First-principles data

scandium monosilicide/c-BN(001) Schottky contact | r2SCAN with HSE06 band edges (remark: this method failed its lab check) | electron injection barrier: 3.57 eV | hole injection barrier: 2.21 eV
amorphous Nb0.6Y0.4O1.8N0.2 deposited on 4H-SiC | r2SCAN with hybrid band edges (remark: a learned potential made the glass; this method failed a lab check: barrier for electrons) | conduction band offset ΔEc (positive if lower in 4H-SiC): -0.646 eV
tantalum digermanide/4H-SiC(000-1) Schottky contact | r2SCAN with HSE06 band edges (remark: this method failed its lab check) | electron injection barrier: 1.88 eV | hole injection barrier: 1.26 eV
Al in place of Ge or Si at the interface of PtSi(110) on Si0.5Ge0.5(111), 1.25×10¹⁴ per cm² | DFT-HSE06 (remark: an idealized interface; the same calculation in r2SCAN failed its lab check) | dopant energy at the interface relative to that in bulk Si0.5Ge0.5: -1.84 eV | dopant energy at the interface relative to that in bulk PtSi: 0.05 eV | solute energy within PtSi referenced to that within Si0.5Ge0.5: -1.89 eV
TaN on Ge(111) | r2SCAN with HSE06 band edges (remark: this method failed its lab check) | electron injection barrier: 0.57 eV | hole injection barrier: 0.08 eV [lab value: TaN on Ge: Schottky barrier for electrons 0.22 eV (n-type, sputtered nitride with 54.2% N)]
cubic TmTl(100)/orthorhombic strontium stannate (010) | r2SCAN+rVV10 (remark: this method failed a lab check: work of separation) | work per unit area to separate the interface into two free surfaces: 4.41 J/m²
amorphous zirconia with a crystalline NbRu metal gate, interfacial oxygen 7 nm⁻² | r2SCAN with HSE06 band edges (remark: a learned potential made the glass; doubtful) | hole injection barrier: 3.557 eV
molybdenum sulfide selenide/tin diselenide vdW heterojunction | r2SCAN+rVV10 with HSE06 band edges | conduction band offset ΔEc (positive if lower in SnSe2): 0.713 eV
I4/mmm Sr4P2O(001) on Pa-3 MgTe2(100) | r2SCAN+rVV10 with HSE06 band edges | valence band offset ΔEv (positive if lower in MgTe2): 0.39 eV | conduction band offset ΔEc (positive if lower in MgTe2): 0.55 eV
CoGa/β-Ga2O3(100) Schottky contact | DFT-r2SCAN | specific interfacial energy: 1.17 J/m²
monolayer bismuth oxychloride supported on scandium(0001) | r2SCAN+rVV10 (remark: the sheet didn't stay whole) | ideal work of separation (unrelaxed): 5.071 J/m² | equilibrium interlayer distance deq: 1.809 Å | work function Φ of the contact: 3.671 eV | change in vacuum level upon adsorption of the 2D material: 1.087 eV
lithium(110) bonded to tungsten carbide-type molybdenum monocarbide (10−11) | r2SCAN+rVV10 | reversible work per unit area to separate the interface into two free surfaces: 1.98 J/m² | Wad (capped at 2γ_metal): 1.10 J/m² | Young–Dupré contact angle: 0 degrees | interlayer distance at the interface: 1.87 Å
amorphous Al0.6Hf0.4O1.24N0.31 deposited on gallium nitride | r2SCAN with hybrid band edges (remark: a learned potential made the glass; this method failed a lab check: barrier for electrons) | conduction band offset ΔEc (positive if lower in GaN): 2.12 eV
Al0.375Ga0.625As/germanium interface (substrate: Ge(110)) | HSE06 + spin-orbit coupling | valence band offset ΔEv (positive if lower in Ge): -0.839 eV | calculated bandgap of Al0.375Ga0.625As: 1.813 eV | calculated bandgap of Ge: 0.716 eV
strontium monosilicide/germanium(111) Schottky contact | r2SCAN with HSE06 band edges | electron injection barrier: 0.51 eV | hole injection barrier: 0.14 eV
amorphous zirconia with a crystalline IrTa metal gate, interfacial oxygen 2 nm⁻² | r2SCAN with HSE06 band edges (remark: a learned potential made the glass; doubtful) | hole injection barrier: 3.655 eV
amorphous zirconia with a crystalline MoTaC2 metal gate, interfacial oxygen 7 nm⁻² | DFT-r2SCAN (remark: a learned potential made the glass; this method failed its lab check) | effective metal work function: 4.131 eV
palladium(111) bonded to zircon-type zirconium silicate (101) | r2SCAN+rVV10 | interlayer distance at the interface: 2.26 Å
Immm Nb3B4(011) on P-3m1 SrZn2As2(0001) | r2SCAN+rVV10 with HSE06 band edges (remark: this method failed a lab check: a barrier's change between two metals on one substrate) | electron injection barrier: 0.39 eV | hole injection barrier: 0.69 eV
orthorhombic germanium selenide (001)/monoclinic bismuth vanadate (010) | r2SCAN+rVV10 | work per unit area to separate the interface into two free surfaces: 0.35 J/m² | shortest interfacial contact distance: 2.03 Å | interface dipole potential: -0.58 eV
ScAl3 on diamond(001) | r2SCAN with HSE06 band edges (remark: this method failed its lab check) | electron injection barrier: 3.87 eV | hole injection barrier: 1.42 eV
hexagonal niobium digermanide (10-10)/cubic cesium chloride (110) | r2SCAN+rVV10 | shortest interfacial contact distance: 2.57 Å | interface dipole potential: 1.74 eV
Pt(001) on PbO(001) (litharge structure) | r2SCAN+rVV10 (remark: this method failed a lab check: a work of adhesion's change between two substrates) | reversible work per unit area to separate the interface into two free surfaces: 1.43 J/m² | Wad (capped at 2γ_metal): 1.43 J/m² | Young–Dupré contact angle: 115 degrees
trigonal platinum ditelluride (0001) deposited on trigonal MgAl2C2(0001) | r2SCAN+rVV10 with HSE06 band edges (remark: this method failed a lab check: a barrier's change between two metals on one substrate) | electron injection barrier: 2.18 eV | hole injection barrier: 0.35 eV